When a Ga atom (bonded to 4 O; 2.72 Å from the defect) at an O vacancy holding one H (charge +1; as H on metal; the missing O was bonded to 2 In and 1 Ga; nearest metals In at 2.0 Å, In at 2.1 Å, Ga at 2.8 Å, In at 3.1 Å and Ga at 3.2 Å) in amorphous ternary oxide containing indium and gallium in a mole ratio of 2 to 1 is calculated with DFT-r2SCAN (remark: such values missed their lab check; a learned potential made the glass; includes a lasting rearrangement of the glass), the quadrupole coupling C_Q of ⁷¹Ga is -20.1 MHz and the field-gradient asymmetry η is 0.27. We ran r²SCAN+rVV10 on a rearranged form of amorphous InGaZnO4 with OH, after replacing 5.2 OH per nm² by Cl (1.16 nm² cell) (remark: a rebuilt layer, which a real surface needn't reach; one patch of a glass that a learned potential made) and found that its mean Bader charge before the modification (surface In bonded to 2 Cl of the added atoms) is 1.98 e, its mean Bader charge after the modification (surface In bonded to 2 Cl of the added atoms) is 1.89 e, its mean length of the intact back bonds to O before the modification (surface In bonded to 2 Cl of the added atoms) is 2.204 Å and its mean length of the intact back bonds to O after the modification (surface In bonded to 2 Cl of the added atoms) is 2.122 Å. We ran transition-state theory on r²SCAN+rVV10 on the reaction EtSH → SEt* + H* (by S-H scission, with the H going to the surface's N; EtSH = ethanethiol) on clean TiN(100) surface (supercell area 1.16 nm², p_gas = 10 Pa) (remark: this method missed its lab check on sticking probabilities; the product can fall back, so it assumes a further step that takes 1 s; with estimated vibrations) and found that its log10 of the net rate per site in s⁻¹, ignoring competing reactions (150 °C) is -2.5, its log10 of the net rate per site in s⁻¹, ignoring competing reactions (250 °C) is -4.5, its log10 of the net rate per site in s⁻¹, ignoring competing reactions (350 °C) is -5.8 and its log10 of the net rate per site in s⁻¹, ignoring competing reactions (450 °C) is -6.7. When one Ga atom on free-standing monolayer 1H-WS2 with a vacancy of one W and all its six S neighbours is calculated with rev-vdW-DF2 on r²SCAN+rVV10 geometries (remark: the same calculation in r2SCAN+rVV10 missed its lab check; the empty opening is metastable), the binding energy (at its deepest site, against the free atom, positive if bound) is 6.23 eV and the energy relative to an adatom on the pristine sheet (at its deepest site) is -5.34 eV. When a surface Hf atom (bonded to 6 O, and to Cl of the adsorbate; 1.3 Å below the adsorbate-free surface's top heavy atom; one of 2 alike) beside reacted Cl2 (split into Cl (on O) and Cl (on Hf)) on pristine (-111) facet of m-HfO2 (adsorbed at an areal density of 0.76/nm²) is calculated with HSE06 ΔSCF on r²SCAN+rVV10 geometries (remark: its lab check passed, but had no case like this; other products may be lower; less sure for a transition metal in a compound), the core-level Hf 4f7/2 binding-energy shift (relative to the substrate's own line) is 0.15 eV. We ran RPBE//rev-vdW-DF2 on the reaction Ru(C2H5)Cp(CO)2* → Ru(CH3CH)Cp(CO)2* + H* on Ru(0001) precovered with 3.1 C2H5 per nm² (1.59 nm² surface supercell) (remark: the barrier may be too high, as the path starts above the reactants' lowest state) and found that its energy of the transition state relative to the gas-phase reactant is 1.06 eV and its energy of the transition state less that on the clean surface, both relative to the gas is 0.94 eV. We ran DFT-HSE06 on an N DB with two Si back bonds near the Si3N4/(001) Si interface (at a depth of 0.1 Å in amorphous Si3N4 from interface 2) (remark: one site in one model; this method missed its lab check) and found that its effective correlation energy U (charge 0) is 0.93 eV. When [CuF(H2O)5]⁺(aq) + F⁻(aq) ⇌ [CuF2(H2O)4](aq) + H2O is calculated with ωB97M-V/SMD//B3LYP-D4 with no outer waters (remark: this method missed its lab check; the method's mean absolute error on like measurements is 8.1 log units), the log10 of the binding constant at 25 °C is 13.3 and the standard Gibbs energy of reaction at 25 °C is -75.9 kJ/mol. We ran DFT-r2SCAN on an O atom (bonded to 2 In, 1 Ga and 1 Zn at 1.88 to 2.35 Å) in amorphous mixed oxide of indium, gallium and zinc in the atomic proportions 2:1:2 (defect-free quenched configuration #2) (remark: such values missed their lab check; a learned potential made the glass) and found that its quadrupole coupling C_Q of ¹⁷O is -3.97 MHz and its field-gradient asymmetry η is 0.58. We ran DFT-r2SCAN on Hf0.5Zr0.5O2:Al,Ti (antipolar Pbca, Al = 12.5% of cations, Ti = 6.25% of cations, compensating V_O = 3.12% of O sites) (zero stress, one Hf13Zr13Al4Ti2O62 special quasirandom structure (SQS)) (remark: not checked against measurements; a more distorted form of the stress-free polar phase is lower) and found that its energy relative to the polar Pca21 phase is 21.3 meV per formula unit. When AlMe2Cl adsorbed on bare β-Si3N4(10-10) (coverage 0.76 per nm², reacted: split into AlCH3 (on N), CH3 (on Si) and Cl (on Si), 1 Al-C and 1 Al-Cl bonds opened) is calculated with ωB97M-V//r²SCAN+rVV10 (remark: not checked against measurements), the reactive adsorption energy (against half a free [AlMe2Cl]2 molecule) is -6.89 eV. We ran DFT-PBEsol on O_i at the (011) twin boundary in TiSi2 (C54) (solute loading 0.88 atoms nm⁻², a the shortest axis, c the longest) (remark: not checked against measurements) and found that its segregation energy from the same sort of site in bulk TiSi2 (negative if bound) (most stable site) is -0.72 eV. We ran rev-vdW-DF2//r²SCAN+rVV10 on the etch step CF4(g) → CF3 (on 1 O) + F (on 1 Ti) (CF4 breaking its C-F bond) on anatase TiO2(101) without adsorbates (surface unit cell of 1.16 nm²) (remark: not checked against measurements) and found that its activation barrier (from the adsorbed state) is 2.25 eV, its transition-state energy (relative to the separated reactants) is 2.06 eV, its reverse barrier is 3.19 eV and its overall barrier (largest rise from any state to a later one) is 2.25 eV. When tetragonal Ti-Rh compound Ti2Rh (space group I4/mmm, no. 139) is calculated with DFT-r2SCAN (remark: not checked against measurements), the ballistic conductance per area (across the (001) plane) is 0.404 ×10¹⁵ S/m², the ballistic conductance per area (across the (100) plane) is 0.584 ×10¹⁵ S/m², the ballistic conductance per area (across the (110) plane) is 0.508 ×10¹⁵ S/m², the ballistic conductance per area (across the (101) plane) is 0.564 ×10¹⁵ S/m², the ballistic conductance per area (across the (111) plane) is 0.511 ×10¹⁵ S/m² and the ballistic conductance per area (mean over all planes) is 0.501 ×10¹⁵ S/m². When polar orthorhombic (Pca21) Hf0.5Zr0.5O2 with Nd on 12.5% of the cation sites and compensating vacancies on 3.12% of the O sites (stress-free, one quasi-random Hf14Zr14Nd4O62 cell, uniform polarization reversal through the tetragonal structure) is calculated with r²SCAN+rVV10 (remark: not checked against measurements; the tetragonal structure is distorted; the reversed state isn't stable), the barrier to reach the tetragonal phase is 22.0 meV per formula unit. We ran r²SCAN-D4//ωB97X-D3(BJ) on the gas-phase dissociative ionization e⁻ + AlBr3(OMe2) → AlBr2(OMe2)⁺ + Br + 2 e⁻ (remark: not checked against measurements) and found that its thermochemical threshold energy at 0 K is 10.42 eV. When the gas-phase reaction Mo(NtBu)2(Me-amd)2 → Mo(NtBu)2(Me-amd) + Me-amd (Me-amd: N,N'-dimethylacetamidinato) is calculated with a collision-limit estimate on r²SCAN-D4//PBE0-D3(BJ) (remark: not checked against measurements), the log10 of an upper bound on the high-pressure rate constant in s⁻¹ (200 °C) is -9.4, the log10 of an upper bound on the high-pressure rate constant in s⁻¹ (300 °C) is -4.0 and the log10 of an upper bound on the high-pressure rate constant in s⁻¹ (400 °C) is -0.2. We ran DFT-r2SCAN on a Zn atom (bonded to 4 O; 2.33 Å from the defect) at interstitial H (charge -1; as a hydroxyl; nearest metals Zn at 2.3 Å, Zn at 2.5 Å, In at 2.6 Å, In at 2.6 Å and In at 2.9 Å) in amorphous In-Ga-Zn oxide (In:Ga:Zn = 3:1:2) (remark: not checked against measurements; a learned potential made the glass; it may ionize in a larger cell; metals trap two of the electrons, and in HSE06 such forms are almost never as stable as charge +1; without the cell's charged background, about 0.2 eV higher per unit of positive charge; with the core hole its sign may differ) and found that its initial-state Zn 1s binding-energy shift (relative to its element's mean in the defect-free film) is 0.09 eV and its initial-state Zn 1s binding-energy shift (relative to the same atom without the defect) is 0.11 eV. When the reaction WCl5 → WCl4* + Cl* at a full inhibitor layer of acetylacetone (enol) (bound by Hacac → C5H7O2* + ½ H2; 2.7 per nm²), less one molecule per cell, on pristine W(110) (1.48 nm² surface unit cell) is calculated with r²SCAN+rVV10, the reacting W-Cl distance at the transition state (shorter of two) is 2.53 Å, the reacting W-Cl distance at the transition state (longer of two) is 2.93 Å and the reacting W-W distance at the transition state is 2.70 Å. We ran ωB97M-V//ωB97X-D3(BJ) on the gas-phase dissociation GeMe2(iPr)⁻ → GeMe(iPr)⁻ + CH3 (remark: not checked against measurements) and found that its dissociation energy at 0 K is 2.79 eV. As measured, SiC (4H, P63mc) has a defect level below the conduction band of 93 meV, or 0.093 eV (for P, 300 K, donor, cubic site) and a defect level below the conduction band of 53 meV (for P, 300 K, donor, hexagonal site). We ran DFT-HSE06 on P on C's site in 4H-SiC (space group P63mc) (on the 2a site with 4 Si neighbours at a mean 1.89 Å) (remark: a less sure level; may be too deep; the host's gap may be too narrow; this method missed its lab check) and found that its transition level above valence band (+1/0) is 3.08 eV and its transition level below conduction band (+1/0) is 0.05 eV. When the gas-phase ion-pair formation e⁻ + AlMe3(PH3) → AlMe2(PH3)⁺ + CH3⁻ + e⁻ is calculated with CCSD(T)//ωB97X-D3(BJ) (remark: not checked against measurements), the thermochemical threshold energy at 0 K is 8.73 eV. When a single Ti adatom on free-standing pristine graphene under 4% biaxial tensile strain is calculated with rev-vdW-DF2 on r²SCAN+rVV10 geometries (remark: the same calculation in r2SCAN+rVV10 missed its lab check), the binding energy (at its deepest site, against the free atom, positive if bound) is 2.18 eV and the energy relative to the free atom (at the transition state for passing through) is 3.22 eV. When the second intermediate in the aqueous cleavage of the Si-O bond of Si(OSiH3)2Cl-OSiH3 (a cluster model of SiO2) by HF (3 further explicit waters, etchant at 1 mol/L, associative path; at this point: adduct) is calculated with ωB97M-V/SMD//B3LYP-D4 (remark: a structure keeps a stray imaginary mode), the Si-O Wiberg bond order (bond to the leaving group) is 0.45, the intrinsic atomic orbital charge on the central Si is 1.83 e, the intrinsic atomic orbital charge on the leaving O is -0.87 e and the Si-F Wiberg bond order (new bond) is 0.61.